Simulation summary

amorphous InGaZnO4, O atom (bonded to 1 Ga and 3 Zn; 2.98 Å from the defect) at an O vacancy (charge 0; the missing O was bonded to 2 Ga and 1 Zn; nearest metals In at 2.1 Å, Zn at 2.1 Å, Ga at 2.2 Å, Ga at 2.9 Å and In at 3.2 Å); r²SCAN (remark: such values missed their lab check; a learned potential made the glass); ¹⁷O quadrupolar coupling constant C_Q -3.56 MHz; electric field gradient asymmetry parameter 0.45
Ir (space group Fm-3m); r2SCAN+rVV10; cohesive energy (E_coh) 7.58 eV per atom [experimental value: Ir (fcc, Fm-3m): cohesive energy = 6.94 eV per atom]
gas-phase reaction AlBr3 → AlBr2 + Br; a collision-limit estimate on ωB97M(2)//PBE0-D3(BJ) (remark: not checked against measurements); maximum possible log10 k∞ at 200 °C, k∞ in s⁻¹ -27.8; maximum possible log10 k∞ at 300 °C, k∞ in s⁻¹ -20.0; maximum possible log10 k∞ at 400 °C, k∞ in s⁻¹ -14.5
initially bare anatase TiO2(101), after replacing 2.6 O per nm² by S, in-plane supercell area: 1.16 nm2; HSE06//r2SCAN+rVV10; VBM of the upper half of the slab vs. vacuum -7.25 eV; vacuum-referenced CBM projected on the upper half of the slab -5.02 eV
amorphous InGaZnO_x (In/Ga/Zn molar ratio 3/1/2), In atom (neighbours O at 2.02, 2.07, 2.08, 2.22 and 2.33 Å; nearest metal Zn at 2.99 Å; 2.72 Å from the defect) at interstitial H (charge +1; as a hydroxyl; nearest metals In at 2.6 Å, In at 2.7 Å, In at 2.7 Å, Zn at 2.9 Å and Ga at 3.0 Å); r²SCAN (remark: such values missed their lab check, which had only other elements; a learned potential made the glass; the structure isn't a minimum in HSE06); ¹¹⁵In NMR quadrupolar coupling parameter C_Q 195 MHz; electric field gradient asymmetry parameter 0.70
palladium adatom on a (101̄0)-oriented, Pd/Si-terminated surface of Fe₂P-structure Pd₂Si, ideal bulk truncation, energetically most favorable termination; RPBE + transition-state theory with r2SCAN vibrations (remark: the same calculation in r2SCAN missed its lab check on pure metals' adatoms; the vibrations may not be converged with the k-points; a lower path may exist; the crystal distorts easily, so it may depend on the cell; may be far off, as the crystal is nearly unstable); log10 D_defect (cm²/s) at 300 °C, ⊥ [001] -16.0; decimal logarithm of the thickness-weighted surface mass diffusivity δD in cm³/s at 100 °C, across [001], in the stoichiometric crystal -33.3; decimal logarithm of the thickness-weighted surface mass diffusivity δD in cm³/s at 300 °C, across [001], in the stoichiometric crystal -25.2; decimal logarithm of the thickness-weighted surface mass diffusivity δD in cm³/s at 400 °C, across [001], in the stoichiometric crystal -22.9
B-tantalum pentoxide, Ruᵢ center; HSE (remark: not converged with the cell's size; a lower state may be missing; less sure for a partly filled d or f shell; a charge may not be stable; an unsure finite-size correction; the carriers may be the host's own; the host's gap is unsure; this method missed its lab check); (+5/+6) defect level above the top of the valence band 0.04 eV; (+5/+6) defect level below the bottom of the conduction band 4.72 eV
Hf₀.₅Zr₀.₅O₂ in the tetragonal P42/nmc phase with 12.5% gadolinium and 12.5% niobium substitution on the cation sublattice, fully relaxed, single Hf₁₂Zr₁₂Gd₄Nb₄O₆₄ SQS; r2SCAN+rVV10 (remark: not checked against measurements); mean electronic dielectric constant 4.98